{"formula": "BaMg2P2", "sg": "P-3m1", "xc": "r2SCAN with independent particles and HSE06's gap, where absorption reaches 1 per μm", "remark": "by direct transitions alone, 0.71 eV above the indirect gap", "E(α = 1 μm⁻¹) [eV]": 2.49}
{"formula": "MoCu2Se4", "sg": "I-42m", "xc": "r2SCAN+rVV10 with independent particles and HSE06's gap, where absorption reaches 1 per μm", "remark": "by direct transitions alone, 0.29 eV above the indirect gap", "E(α = 1 μm⁻¹) [eV]": 1.82}
{"formula": "AlBaSiH", "sg": "P3m1", "xc": "r2SCAN with independent particles and r2SCAN's gap, where absorption reaches 1 per μm", "remark": "by direct transitions alone, 0.43 eV above the indirect gap", "E(α = 1 μm⁻¹) [eV]": 1.39}
{"formula": "AuBiO2", "sg": "P2_1/m", "case": "gap: HSE06, wavelength: 589, thickness: 500", "xc": "r2SCAN with independent particles and HSE06's gap, where absorption reaches 1 per μm", "remark": "by direct transitions alone, 0.66 eV above the indirect gap", "E(α = 1 μm⁻¹) [eV]": 2.51}
{"formula": "NbLi3S4", "sg": "P-43m", "xc": "r2SCAN with independent particles and HSE06's gap, where absorption reaches 1 per μm", "remark": "by direct transitions alone, 0.34 eV above the indirect gap", "E(α = 1 μm⁻¹) [eV]": 4.13}
{"formula": "VBaK3S5", "sg": "P6_3mc", "xc": "r2SCAN+rVV10 with independent particles and HSE06's gap, where absorption reaches 1 per μm", "E(α = 1 μm⁻¹) [eV]": 1.18}
{"formula": "PbBrCl3", "sg": "P-1", "case": "gap: HSE06, wavelength: 589, thickness: 500", "xc": "r2SCAN+rVV10 with independent particles and HSE06's gap, where absorption reaches 1 per μm", "remark": "by direct transitions alone, 0.44 eV above the indirect gap", "E(α = 1 μm⁻¹) [eV]": 3.60}
{"formula": "In2LiPS2", "sg": "P-4m2", "xc": "r2SCAN+rVV10 with independent particles and r2SCAN+rVV10's gap, where absorption reaches 1 per μm", "E(α = 1 μm⁻¹) [eV]": 1.63}
{"formula": "Ca2LiNTe", "sg": "P4/mmm", "xc": "r2SCAN with independent particles and HSE06's gap, where absorption reaches 1 per μm", "E(α = 1 μm⁻¹) [eV]": 1.63}
{"formula": "Ge3N4", "sg": "P31c", "xc": "r2SCAN with independent particles and HSE06's gap, where absorption reaches 1 per μm", "remark": "0.56 eV above the gap", "E(α = 1 μm⁻¹) [eV]": 4.36}
{"formula": "orthorhombic antiperovskite Ca3PN", "xc": "r2SCAN+rVV10 with independent particles and HSE06's gap, where absorption reaches 1 per μm", "E(α = 1 μm⁻¹) [eV]": 2.20}
{"formula": "Sn2Hg3Rb2F12", "sg": "C2/m", "xc": "r2SCAN+rVV10 with independent particles and HSE06's gap, where absorption reaches 1 per μm", "remark": "by direct transitions alone, 0.07 eV above the indirect gap", "E(α = 1 μm⁻¹) [eV]": 3.23}
{"formula": "Ge2TeSe", "sg": "P6_3mc", "xc": "r2SCAN with independent particles and G0W0's gap, where absorption reaches 1 per μm", "remark": "by direct transitions alone, 0.58 eV above the indirect gap", "E(α = 1 μm⁻¹) [eV]": 0.98}
{"formula": "AcBa4SbTe4", "sg": "I4/mmm", "xc": "r2SCAN+rVV10 with independent particles and HSE06's gap, where absorption reaches 1 per μm", "E(α = 1 μm⁻¹) [eV]": 0.85}
{"formula": "Ti2Ca3ON4", "sg": "Immm", "xc": "r2SCAN+rVV10 with independent particles and HSE06's gap, where absorption reaches 1 per μm", "E(α = 1 μm⁻¹) [eV]": 1.96}
{"formula": "ilmenite SnTiO3", "xc": "r2SCAN+rVV10 with independent particles and HSE06's gap, where absorption reaches 1 per μm", "remark": "by direct transitions alone, 0.48 eV above the indirect gap", "E(α = 1 μm⁻¹) [eV]": 2.37}
{"formula": "SnF3", "sg": "R-3", "xc": "r2SCAN with independent particles and HSE06's gap, where absorption reaches 1 per μm", "remark": "by direct transitions alone, 0.26 eV above the indirect gap", "E(α = 1 μm⁻¹) [eV]": 4.75}
{"formula": "Cd2O2F2", "sg": "P2_1/c", "xc": "an independent-particle absorption spectrum (r2SCAN, shifted to HSE06's gap)", "remark": "by direct transitions alone, 0.99 eV above the indirect gap", "E(α = 1 μm⁻¹) [eV]": 3.86}
{"formula": "Ca3SbP", "sg": "Pm-3m", "xc": "r2SCAN+rVV10 with independent particles and HSE06's gap, where absorption reaches 1 per μm", "E(α = 1 μm⁻¹) [eV]": 1.28}
{"formula": "RbTe", "sg": "Pbam", "xc": "an independent-particle absorption spectrum (r2SCAN, shifted to HSE06's gap)", "remark": "by direct transitions alone, 0.59 eV above the indirect gap", "E(α = 1 μm⁻¹) [eV]": 2.20}
{"formula": "SnCaS2", "sg": "I4_1/amd", "case": "gap: own, wavelength: 589, thickness: 500", "xc": "r2SCAN with independent particles and r2SCAN+rVV10's gap, where absorption reaches 1 per μm", "remark": "by direct transitions alone, 0.04 eV above the indirect gap", "E(α = 1 μm⁻¹) [eV]": 0.83}
{"formula": "KRbSe2", "sg": "P-62m", "xc": "r2SCAN+rVV10 with independent particles and HSE06's gap, where absorption reaches 1 per μm", "remark": "by direct transitions alone, 2.15 eV above the indirect gap", "E(α = 1 μm⁻¹) [eV]": 4.00}
{"formula": "LuZnCCl", "sg": "P-3m1", "xc": "r2SCAN+D4 with independent particles and r2SCAN+D4's gap, where absorption reaches 1 per μm", "remark": "by direct transitions alone, 0.42 eV above the indirect gap", "E(α = 1 μm⁻¹) [eV]": 2.57}
{"formula": "Rb2KTaOS3", "sg": "Cm", "case": "gap: HSE06, wavelength: 1064, thickness: 500", "xc": "r2SCAN with independent particles and HSE06's gap, where absorption reaches 1 per μm", "E(α = 1 μm⁻¹) [eV]": 3.95}